DFT results

According to DFT (r2SCAN), IrSbSe (space group P21/c) has a calculated minimum direct energy gap of 1.008 eV.

At the GLLB-SC level, orthorhombic BaSr<sub>3</sub>O<sub>3</sub> (space group Imm2) (ε<sub>biax</sub> = +1% in the (001) plane) shows a calculated minimum direct energy gap of 1.184 eV.

According to DFT (PBEsol), orthorhombic ordered SnS<sub>0.2</sub>Te<sub>0.8</sub> (space group Imm2) (ε<sub>biax</sub> = -1.5% in the (100) plane) (remark: doubtful: the gap is so narrow that the bands may be crossed or inverted) has a calculated minimum direct energy gap of 0.035 eV.

At the hybrid DFT (HSE06) level, Zr2Pd2InP (space group I-42d) (+0.75% biaxial strain in the (100) plane) shows a calculated minimum direct energy gap of 0.679 eV and a median optical transition energy of 2.815 eV.

According to SCC-DFTB+LJ (tight binding), C30H12S4 (space group P-1) has a calculated minimum direct energy gap of 0.650 eV.

At the DFT (PBEsol) level, orthorhombic SnHg<sub>4</sub>SeTe<sub>4</sub> (space group Imm2) (remark: doubtful: the gap is so narrow that the bands may be crossed or inverted) shows a calculated minimum direct energy gap of 0.605 eV.

According to vdW-DF-C09, MgHg3S4 (space group C2/m) has a calculated minimum direct energy gap of 1.026 eV.

According to hybrid DFT (HSE06), rhombohedral LiCa<sub>2</sub>AgCl<sub>6</sub> (space group R3) (ε<sub>biax</sub> = +1% in the (0001) plane) has a calculated minimum direct energy gap of 5.271 eV, a m<sub>h</sub>* (harmonic average over directions) of 2.936 m_e, a strain energy of -0.130 meV/atom and an average in-plane stress (tensile positive) of 0.457 GPa.

According to rev-vdW-DF2, triclinic C<sub>4</sub>H<sub>20</sub>Cl<sub>6</sub>Ir<sub>2</sub>O<sub>6</sub> (space group P-1) (+3% axial strain in the [100] direction) has a calculated minimum direct energy gap of 2.055 eV.

According to rVV10, triclinic C<sub>17</sub>H<sub>22</sub>B<sub>10</sub> (space group P-1) (at p = 6 GPa) (remark: doubtful: the cell isn't fully relaxed) has a calculated minimum direct energy gap of 1.734 eV.

At the LMBJ level, tetragonal gallium sesquitelluride (Ga<sub>2</sub>Te<sub>3</sub>) (space group I4<sub>1</sub>md) shows a calculated minimum direct energy gap of 1.643 eV.

At the hybrid DFT (HSE06) level, Ga5As2P3 (space group I-4m2) shows a calculated minimum direct energy gap of 2.086 eV. Measurements on GaP0.6As0.4 (alloy, F-43m) find a smallest direct gap of 2.16 eV (polycrystal, 1e+17 carriers per cm³, 300 K, electroreflectance).

According to DFT (r2SCAN), okayamalite (Ca<sub>2</sub>B<sub>2</sub>SiO<sub>7</sub>) (uniaxial ε_[100] = +2%, ε<sub>⊥</sub> = 0) has a calculated minimum direct energy gap of 6.525 eV.

According to TASK, orthorhombic RuAs<sub>4</sub> (space group C222<sub>1</sub>) has a calculated minimum direct energy gap of 0.861 eV.

At the HSE03 level, monoclinic hafnium triselenide (HfSe<sub>3</sub>) (space group P2<sub>1</sub>/m) shows a calculated minimum direct energy gap of 1.141 eV.

According to HSEsol, trigonal Pb<sub>3</sub>Cl<sub>4</sub>Br<sub>2</sub> (space group P-3m1) has a calculated minimum direct energy gap of 4.000 eV.